BaSnS3 [Pnma, orthorhombic], n-type carriers by r2SCAN with spin–orbit coupling (remark: The undoped crystal's own electrons and holes change the coefficient by 10 μV/K or more up to 10¹⁸ per cm³ at 900 K, and the second set's often at heavier doping and lower temperature too. Those values hang on the gap, and on giving electrons and holes the same relaxation time. r2SCAN usually makes a gap too narrow. HSE06 gives these bands a gap of 1.68 eV) -> Seebeck coefficient at 300 K (doping 1e+18 per cm³) -550 μV/K, Seebeck coefficient at 300 K (doping 1e+19 per cm³) -353 μV/K, Seebeck coefficient at 300 K (doping 1e+20 per cm³) -166 μV/K, Seebeck coefficient at 300 K (doping 1e+21 per cm³) -26 μV/K
Ca5P8 [C2/m], electrons by HSE06 with spin–orbit coupling -> Seebeck coefficient at 300 K (doping 1e+18 per cm³) -533 μV/K, Seebeck coefficient at 300 K (doping 1e+19 per cm³) -338 μV/K, Seebeck coefficient at 300 K (doping 1e+20 per cm³) -164 μV/K, Seebeck coefficient at 300 K (doping 1e+21 per cm³) -36 μV/K
C8H10CdK2N2 [C2/c, monoclinic], hole transport by r2SCAN with spin–orbit coupling -> Seebeck coefficient at 300 K (doping 1e+18 per cm³) 674 μV/K, Seebeck coefficient at 300 K (doping 1e+19 per cm³) 476 μV/K, Seebeck coefficient at 300 K (doping 1e+20 per cm³) 276 μV/K, Seebeck coefficient at 300 K (doping 1e+21 per cm³) 67 μV/K
BaCaGeO4 [P21/m], electrons by HSE06 with spin–orbit coupling -> Seebeck coefficient at 300 K (doping 1e+18 per cm³) -391 μV/K, Seebeck coefficient at 300 K (doping 1e+19 per cm³) -201 μV/K, Seebeck coefficient at 300 K (doping 1e+20 per cm³) -63 μV/K
CaPtF6 [R-3, rhombohedral], hole transport by HSE06 with spin–orbit coupling (remark: The holes are so heavy that they may hop rather than move in bands, which the calculation assumes) -> Seebeck coefficient at 300 K (doping 1e+18 per cm³) 828 μV/K, Seebeck coefficient at 300 K (doping 1e+19 per cm³) 629 μV/K, Seebeck coefficient at 300 K (doping 1e+20 per cm³) 431 μV/K, Seebeck coefficient at 300 K (doping 1e+21 per cm³) 234 μV/K
SrCa8Sb6 [R-3], electrons by r2SCAN with spin–orbit coupling -> Seebeck coefficient at 300 K (doping 1e+18 per cm³) -572 μV/K, Seebeck coefficient at 300 K (doping 1e+19 per cm³) -375 μV/K, Seebeck coefficient at 300 K (doping 1e+20 per cm³) -193 μV/K, Seebeck coefficient at 300 K (doping 1e+21 per cm³) -52 μV/K
Ba3Ge6O12N2 [P-3], electrons by r2SCAN with spin–orbit coupling -> Seebeck coefficient at 300 K (doping 1e+18 per cm³) -380 μV/K, Seebeck coefficient at 300 K (doping 1e+19 per cm³) -192 μV/K, Seebeck coefficient at 300 K (doping 1e+20 per cm³) -58 μV/K
CdTe, n-type carriers by r2SCAN with spin–orbit coupling -> Seebeck coefficient at 300 K (doping 1e+18 per cm³) -193 μV/K, Seebeck coefficient at 300 K (doping 1e+19 per cm³) -63 μV/K
Sc3TaO7 [C2221, orthorhombic], n-type carriers by r2SCAN with spin–orbit coupling -> Seebeck coefficient at 300 K (doping 1e+18 per cm³) -609 μV/K, Seebeck coefficient at 300 K (doping 1e+19 per cm³) -412 μV/K, Seebeck coefficient at 300 K (doping 1e+20 per cm³) -229 μV/K, Seebeck coefficient at 300 K (doping 1e+21 per cm³) -101 μV/K
cubic perovskite CsCaBr3 [Pm-3m], electrons by r2SCAN with spin–orbit coupling -> Seebeck coefficient at 300 K (doping 1e+18 per cm³) -580 μV/K, Seebeck coefficient at 300 K (doping 1e+19 per cm³) -383 μV/K, Seebeck coefficient at 300 K (doping 1e+20 per cm³) -196 μV/K, Seebeck coefficient at 300 K (doping 1e+21 per cm³) -64 μV/K
Na5NpO6 [C2/m, monoclinic], hole transport by HSE06 with spin–orbit coupling (remark: The holes are so heavy that they may hop rather than move in bands, which the calculation assumes) -> Seebeck coefficient at 300 K (doping 1e+18 per cm³) 819 μV/K, Seebeck coefficient at 300 K (doping 1e+19 per cm³) 621 μV/K, Seebeck coefficient at 300 K (doping 1e+20 per cm³) 422 μV/K, Seebeck coefficient at 300 K (doping 1e+21 per cm³) 222 μV/K
BTe [R-3m], holes by HSE06 with spin–orbit coupling -> Seebeck coefficient at 300 K (doping 1e+18 per cm³) 480 μV/K, Seebeck coefficient at 300 K (doping 1e+19 per cm³) 286 μV/K, Seebeck coefficient at 300 K (doping 1e+20 per cm³) 109 μV/K, Seebeck coefficient at 300 K (doping 1e+21 per cm³) 20 μV/K
La3Cu3Sb4 [I-43d, cubic], n-type carriers by HSE06 with spin–orbit coupling -> Seebeck coefficient at 300 K (doping 1e+18 per cm³) -368 μV/K, Seebeck coefficient at 300 K (doping 1e+19 per cm³) -182 μV/K, Seebeck coefficient at 300 K (doping 1e+20 per cm³) -56 μV/K
LaTiNbO6 [C2, monoclinic], n-type carriers by r2SCAN with spin–orbit coupling (remark: The electrons are so heavy that they may hop rather than move in bands, which the calculation assumes) -> Seebeck coefficient at 300 K (doping 1e+18 per cm³) -726 μV/K, Seebeck coefficient at 300 K (doping 1e+19 per cm³) -527 μV/K, Seebeck coefficient at 300 K (doping 1e+20 per cm³) -331 μV/K, Seebeck coefficient at 300 K (doping 1e+21 per cm³) -149 μV/K
CuBSe2 [C2/m, monoclinic], hole transport by r2SCAN with spin–orbit coupling (remark: The undoped crystal's own electrons and holes change the coefficient by 10 μV/K or more up to 10²¹ per cm³ at 300 K, up to 10²¹ at 600 K and up to 10²¹ at 900 K, and the second set's often at heavier doping and lower temperature too. Those values hang on the overlap, and on giving electrons and holes the same relaxation time. r2SCAN can close a real gap) -> Seebeck coefficient at 300 K (doping 1e+18 per cm³) 12 μV/K, Seebeck coefficient at 300 K (doping 1e+19 per cm³) 12 μV/K, Seebeck coefficient at 300 K (doping 1e+20 per cm³) 13 μV/K, Seebeck coefficient at 300 K (doping 1e+21 per cm³) 13 μV/K
rhombohedral Sb2Te3 [R-3m], electrons by r2SCAN with spin–orbit coupling (remark: The undoped crystal's own electrons and holes change the coefficient by 10 μV/K or more up to 10¹⁸ per cm³ at 300 K, up to 10¹⁹ at 600 K and up to 10²⁰ at 900 K, and the second set's often at heavier doping and lower temperature too. Those values, of which some even have their sign reversed, hang on the gap, and on giving electrons and holes the same relaxation time. r2SCAN usually makes a gap too narrow. HSE06 gives these bands a gap of 0.05 eV) -> Seebeck coefficient at 300 K (doping 1e+18 per cm³) -195 μV/K, Seebeck coefficient at 300 K (doping 1e+19 per cm³) -155 μV/K, Seebeck coefficient at 300 K (doping 1e+20 per cm³) -62 μV/K, Seebeck coefficient at 300 K (doping 1e+21 per cm³) -42 μV/K